compound, space group, theory, remark, result
CaMg2Bi2 (0001) with a CoSi2 (111) overlayer, -, r2SCAN+rVV10, this method failed a lab check: work of separation, ideal work of separation 1.18 J m-2
MoO3 (100)/AlInP2 (100) [zincblende (110)] stack, -, r2SCAN+rVV10 with HSE06 band edges, -, valence band offset of MoO3 with respect to AlInP2 -2.63 eV; conduction band offset of MoO3 with respect to AlInP2 -1.61 eV
CoF2 (100)/TiO2 (101) [I41/amd] stack, -, r2SCAN+rVV10 with HSE06 band edges, -, valence band offset of CoF2 with respect to TiO2 0.340 eV; conduction band offset of CoF2 with respect to TiO2 1.72 eV
NaCdZnAlS4, "I-4, #82", r²SCAN, -, volume per atom 22.4 Å³/atom
InF3 (0001) with a Ti6O (0001) overlayer, -, r2SCAN+rVV10, this method failed a lab check: work of separation, ideal work of separation 5.32 J m-2
InGaO3 (10-12) with a RbCl (100) overlayer, -, r2SCAN+rVV10, -, ideal work of separation 0.424 J m-2; shortest interfacial contact distance 2.53 Å; interface dipole potential step ΔV -1.18 eV
Tm (0001) with a PdCoO2 (01-12) overlayer, -, r2SCAN+rVV10, -, ideal work of separation 4.61 J m-2; shortest interfacial contact distance 2.02 Å; interfacial contact potential 1.54 eV
"junction between Zn0.4375Cd0.5625Se and Cd0.3125Mg0.6875S0.625Se0.375, pseudomorphic on Zn0.625Cd0.375Se(001)", -, HSE06+SOC, -, conduction band offset of Cd0.3125Mg0.6875S0.625Se0.375 with respect to Zn0.4375Cd0.5625Se 0.592 eV; valence band offset of Zn0.4375Cd0.5625Se with respect to Cd0.3125Mg0.6875S0.625Se0.375 0.846 eV; calculated energy gap of Zn0.4375Cd0.5625Se 1.67 eV; calculated energy gap of Cd0.3125Mg0.6875S0.625Se0.375 3.11 eV